DFT results

An O atom (bonded to 1 In and 3 Zn; 3.76 Å from the defect) at an O vacancy (charge 0; the missing O was bonded to 2 In and 2 Zn; nearest metals In at 1.7 Å, Zn at 1.7 Å, In at 2.4 Å, Zn at 2.7 Å and Zn at 3.1 Å) in a-InGaZnO (In:Ga:Zn = 5:1:6) was studied in r2SCAN meta-GGA (remark: not checked against measurements; a learned potential made the glass; with the core hole its sign may differ), where its O 1s binding energy shift in the initial-state approximation, relative to the O mean in the pristine film equals 0.31 eV and its initial-state O 1s core-level binding energy shift relative to the same atom in the defect-free structure equals 0.13 eV.
Within r2SCAN meta-GGA, interstitial H near the interface of SiO2 on relaxed Si0.25Ge0.75(001) (host a-SiO₂, depth from interface 2: 1.5 Å, bonded neighbors: 1 O at q = +1, 1 Si at q = -1) (remark: one site in one model; the H stays a proton, with its electrons on the stack's own atoms; its depth differs with its charge; the same calculation in HSE06 missed its lab check) is found to have an effective U for charge state 0 of 0.23 eV.
Within dielectric-dependent r2SCAN hybrid on r2SCAN geometries, interstitial lithium at the basal 90° Shockley partial with an carbon core in hexagonal SiC (P6₃mc, No. 186) (4H polytype, Burgers vector 1/3⟨1-100⟩, line along ⟨11-20⟩, glide plane (0001), core structure: glide set, with the single-period reconstruction, one defect per 12.3 Å of line) (remark: the same calculation in r2SCAN missed its lab check in Si; the clean core has a lower form, which was corrected for) is found to have a dislocation binding energy of the defect with charge +1, positive if attractive of 0.85 eV.
the wet-etch step in which aqueous OH⁻ breaks the Si-H bond of the silicon model cluster SiH(SiH₃)F-H (1 M etchant, 3 more waters treated explicitly, associative channel) was studied in ωB97M-V/C-PCM//B3LYP-D4 (remark: this method missed its lab check), where its Gibbs free energy of the first intermediate (adduct) relative to the separated reactants at 25 °C equals -26.1 kJ mol⁻¹, its ΔG of the second intermediate vs. separated reactants (bond broken, new group bound to the center, 25 °C) equals 12.6 kJ mol⁻¹ and its ΔG(separated reactants → product complex) at 25 °C equals -101.0 kJ mol⁻¹.
Within HSE06 ΔSCF on r2SCAN+rVV10 geometries, an N atom (in C4H10N; bonded to 2 C, and to Si of the surface) of reacted SiH2(NEt2)2 (split into C4H12NSi (on Si) and C4H10N (on Si)) on bare Si(100), with buckled dimers (p(2×2)) (coverage 0.42 per nm²) (remark: its lab check passed, but had no case like this; other products may be lower) is found to have a N 1s core-level binding energy (CLBE, from the surface's pre-adsorption vacuum level, aligned to one measured peak) of 402.81 eV.
An O atom (neighbours Zn at 1.94 Å (which has 4 O), Zn at 1.95 Å (4 O), In at 2.11 Å (5 O); 3.9 Å from the defect) at an O vacancy (charge 0; the missing O was bonded to 1 In and 3 Zn; nearest metals Zn at 1.6 Å, Zn at 2.1 Å, Zn at 2.3 Å, In at 2.6 Å and Zn at 3.3 Å) in amorphous In-Zn mixed oxide with a molar In-to-Zn ratio of 1:5 was studied in LAK ΔSCF on r2SCAN geometries (remark: not checked against measurements; a learned potential made the glass), where its ΔBE(O 1s) relative to the O mean in the defect-free film equals -0.65 eV.
Within r2SCAN ΔSCF on r2SCAN+rVV10 geometries, a Zr atom (in Cl3Zr; bonded to 3 Cl, and to 3 O of the surface) of reacted ZrCl4 (split into Cl3Zr (on In and O) and Cl (on In)) on clean bixbyite In₂O₃(111) surface (adsorbed at a surface density of 0.56 × 10¹⁴ per cm²) (remark: its lab check passed, but had no case like this; its calibration, in a metal, may not carry over; other products may be lower; less sure for a transition metal in a compound) is found to have a Zr 3d5/2 core-level binding energy (CLBE, from the surface's pre-adsorption vacuum level, aligned to one measured peak) of 187.42 eV.
N2O adsorbed on Ru(0001) precovered with 5.9 Cl per nm² (1.02 nm² cell) was studied in RPBE//rev-vdW-DF2 (remark: the same calculation in rev-vdW-DF2 missed its lab check on clean surfaces), where its surface binding energy of the adsorbate, Eb (negative if bound) equals -0.16 eV.